Computed values

UNBr (P4/nmm) by LDA (remark: doubtful) → density of states within about 0.2 eV of the Fermi level 1.983 states/eV per atom, spin polarisation near the Fermi level 99.70 %
Nb3Ru (Pm-3n), under uniaxial strain of +0.5% in the [111] direction by SG4 → density of states within about 0.2 eV of the Fermi level 0.717 states/eV per atom
Ba2TiNbO6 (P4/mmm), [100]–[001] shear strain: +1.12% by r2SCAN+rVV10 → density of states within about 0.2 eV of the Fermi level 0.212 states/eV per atom
Ti2O (P4_2/mnm), in the Zr2O lattice by r2SCAN+SOC → density of states within about 0.2 eV of the Fermi level 0.894 states/eV per atom
CsPtF6 (R-3m), under uniaxial strain of -2% in the [1-100] direction by r²SCAN (remark: doubtful: the cells may differ in a second way, such as a distortion that only some of them made, so their differences needn't come from the stated change) → density of states within about 0.2 eV of the Fermi level 1.622 states/eV per atom, energy relative to the unstrained cell 0.827 meV/atom, uniaxial stress, positive in tension -0.460 GPa
Ag7In (Fmmm) by r²SCAN → density of states within about 0.2 eV of the Fermi level 0.274 states/eV per atom, shear modulus (Hill average) 26.37 GPa, Young's modulus (Hill average) 72.66 GPa, Poisson's ratio (Hill average) 0.378, longitudinal speed of sound in a polycrystal 3.635 km/s, transverse speed of sound in a polycrystal 1.612 km/s
IrNi4 (I4/mmm) by r2SCAN+rVV10 → density of states within about 0.2 eV of the Fermi level 1.283 states/eV per atom, spin polarisation near the Fermi level -54.82 %, largest spin moment on one atom 0.808 μB
Ba2BiI (P4/mmm) by r²SCAN → density of states within about 0.2 eV of the Fermi level 0.122 states/eV per atom, shear modulus (Hill average) 14.20 GPa, Young's modulus (Hill average) 35.78 GPa, elastic constant C11 39.28 GPa, elastic constant C12 23.25 GPa, elastic constant C13 5.63 GPa
InGa3BAs5 (R3m), P = 6 GPa by mBEEF → density of states within about 0.2 eV of the Fermi level 0.024 states/eV per atom
SrIrGe3 (I4mm), +1.5% uniaxial strain along [110] by optB88-vdW → density of states within about 0.2 eV of the Fermi level 0.336 states/eV per atom
DyNb2Al4 (I4/mmm) by MVS → density of states within about 0.2 eV of the Fermi level 0.585 states/eV per atom, spin polarisation near the Fermi level -28.81 %, largest spin moment on one atom 5.093 μB
MoSe2 (R-3m) by LDA → density of states within about 0.2 eV of the Fermi level 0.379 states/eV per atom